DFT results

When a (010) slab of IrSn4 (space group Ccce) (5.7 Å film) is calculated with DFT-r2SCAN (remark: doubtful), the DOS near EF (about ±0.2 eV) is 0.568 states/eV per atom.
When an Al_{Ga} center (site 1 of 5) in Ba2CuGa7 (space group C222) (1 in 21) is calculated with DFT-r2SCAN, the energy of substitution is 0.1 eV.
We ran DFT-r2SCAN on a neutral He_{i} center in Sc5Te4 (space group I4/m) (27-atom cell) and found that its max. displacement of host atoms is 0.058 Å.
We ran DFT-PBEsol on the (110) surface of Au4Ag3Sn2 (space group C2/m) (7.7 Å film) and found that its DOS near EF (about ±0.2 eV) is 0.353 states/eV per atom.
When CaRhSiN (space group P4/nmm) is calculated with r2SCAN+D3(BJ), the formation energy from the elements is -1.2 eV atom⁻¹.
When the (100) surface of Pd3Ni7 (space group C2/m) (6.4 Å film) is calculated with DFT-HSE06 (remark: doubtful: it includes the strain energy of another functional's geometry), the surface energy per unit area is 1.3 J m-2.
We ran MACE-MPA-0 (machine-learned potential) on NiPd3Au3In2 (space group Cm) and found that its shear sound speed (polycrystalline) is 1.556 km/s and its ΘD (elastic) is 204.1 K.
We ran DFT-PBEsol on a (10-10) slab of Ta2Mo (space group P-3m1) (11.9 Å film) and found that its surface energy per unit area is 3.1 J m-2.
When Mn4Co3Ni (space group Fmm2) is calculated with DFT-PBEsol, the avg. distance from Ni to its 12 NNs is 2.427 Å.
We ran DFT-PBEsol on a neutral Se_{C} center in Hf2CSe MAX phase (32-atom cell) and found that its DOS near EF (about ±0.4 eV) is 0.283 states/eV per atom.
When an Al_{Ge} center in BaAuGe (space group P2_13) (1 in 8) is calculated with DFT-r2SCAN, the DOS near EF (about ±0.4 eV) is 0.449 states/eV per atom.
We ran DFT-PBEsol on lutetium tantalate (LuTaO4) (space group C2/m) (remark: without LO-TO splitting) and found that its highest optical phonon frequency at Γ is 856 cm^-1.
We ran PBEsol0 on a neutral H interstitial in LiO (space group P42/mnm) (32-atom cell) (remark: doubtful) and found that its net spin magnetisation per cell is 1 μ_B.
When a (11-20) slab of PtCuAl3 (space group P3m1) (4.2 Å film) is calculated with DFT-PBEsol, the surface energy per unit area is 1.4 J m-2.
When a Fe_{Mn} center in barium manganese fluoride (BaMnF4) (space group Cmc2_1) (1 in 4) is calculated with DFT-HSE06 (remark: not the ground state), the a-axis lattice constant is 4.236 Å, the unit cell dimension b is 15.23 Å, the c-axis length is 5.976 Å, the average distance from the impurity site to the 6 nearest atoms is 2.090 Å and the relative change in mean atomic volume is -1.003 %.
When CoPt3Cu8Al2 (space group Pm) is calculated with MACE-MPA-0 (machine-learned potential), the compression modulus is 151 GPa.
We ran DFT-r2SCAN on Mn4FeNi3Ge4 (space group Imm2) and found that its net magnetic moment μ is 1.4 μB per atom.
We ran DFT-HSE06 on HfOsP (space group P31m) and found that its DOS near EF (about ±0.4 eV) is 0.339 states/eV per atom.
When a film, in (101) orientation, of NbIr (about 9 Å thick) is calculated with PBEsol+DMFT, the long-time d-shell moment in the paramagnet (maximum over sites) is 0.118 μ_B, the maximum equal-time d-shell moment is 1.748 μ_B and the quasiparticle mass enhancement factor m*/mb is 1.078.
We ran DFT (LDA) on a Cd_{Mg} center in MgLa2InN (space group P4/mmm) (1 in 6) and found that its DOS near EF (about ±0.4 eV) is 0.490 states/eV per atom.
We ran DFT-r2SCAN on a film, in (100) orientation, of VPd2 (about 12 Å thick, with Ni for the outermost Pd) and found that its DOS near EF (about ±0.2 eV) is 0.939 states/eV per atom.
We ran DFT-PBEsol on a neutral Ga_{In} center (site 3 of 5) in In5Ga3N8 (space group Pm) (32-atom cell, from the pure elements) and found that its formation energy is -0.8 eV.
When GeTe (space group P3m1) is calculated with MS0, the DOS near EF (about ±0.2 eV) is 0.118 states/eV per atom.
We ran DFT-PBEsol on a (11-20) slab of Ta2RuNiSi2 (space group R3m) (8.1 Å film) and found that its surface energy per unit area is 2.6 J m-2.
We ran optB86b-vdW on a (100) slab of Mg2CdS2Se (space group Cmc2_1) (12.3 Å film) (remark: doubtful: it includes the strain energy of another functional's geometry) and found that its surface energy per unit area is 0.7 J m-2.
When CaBi2RuO6 (space group R3) is calculated with TASK, the DOS near EF (about ±0.4 eV) is 0.285 states/eV per atom, the spin polarization near the Fermi level is -99.78 % and the highest spin moment of any atom is 1.509 μ_B.
We ran r2SCAN+rVV10 on Ir8In (space group I4/mmm) and found that its DOS near EF (about ±0.4 eV) is 1.091 states/eV per atom.
We ran r2SCAN+SOC on a (110) slab of Sc4Zr (space group I4/m) (5.1 Å film) and found that its WF is 3.0 eV.
We ran DFT-r2SCAN on a (001) slab of Li2Cu2TiS4 (space group I-42m) (11.2 Å film) and found that its ionisation energy is 3.9 eV.
When a (110) slab of W2Pt3Pd (space group Pmm2) (6.8 Å film) is calculated with vdW-DF2, the DOS near EF (about ±0.2 eV) is 0.723 states/eV per atom.
We ran DFT-r2SCAN on a (010) slab of Y6AsSe5 (space group C2/m) (18.1 Å film) and found that its DOS near EF (about ±0.2 eV) is 0.451 states/eV per atom.
We ran r2SCAN+SOC on a (101) slab of Ru2IrSi3 (space group P4/mmm) (11.2 Å film) and found that its DOS near EF (about ±0.2 eV) is 0.260 states/eV per atom.